Calculated properties

According to HSE06 hybrid DFT, ordered Ta$_{1.5}$Nb$_{0.5}$O$_{3}$ (P-1) has a cell volume per atom of 13.6 A^3/atom.